compound, case, theory, remark, result
gas-phase ligand exchange Ni(CH2CHCH2)Cp + AlI3 → NiCpI + Al(CH2CHCH2)I2, -, collision-limit rate theory on CCSD(T)//ωB97X-D3(BJ), "not checked against measurements; no saddle was found, and the real rate may be far lower; a large T1 diagnostic; needs a change of spin, so may be far slower", "log10 of an upper bound on the rate constant in cm³ molecule⁻¹ s⁻¹ (100 °C, triplet path, high-pressure limit) -20.3; log10 of an upper bound on the rate constant in cm³ molecule⁻¹ s⁻¹ (200 °C, triplet path, high-pressure limit) -17.7; log10 of an upper bound on the rate constant in cm³ molecule⁻¹ s⁻¹ (300 °C, triplet path, high-pressure limit) -16.0; log10 of an upper bound on the rate constant in cm³ molecule⁻¹ s⁻¹ (400 °C, triplet path, high-pressure limit) -14.8"
"hydroxylated α-Al2O3(0001), with 15.3 bridging OH per nm²", "band of the bend of OH bonded to two Al (mixed with the bend of OH bonded to two Al and Mo; the 2nd highest in wavenumber of 4 such; 2 modes per cell) at the reacting site after the step O-H* + MoOCl4 → O-MoOCl3* + HCl, 1.4 nm² cell", DFT-PBEsol, such values missed their lab check in r2SCAN+rVV10; the product may have lower forms, harmonic wavenumber (intensity-weighted mean) 911 cm-1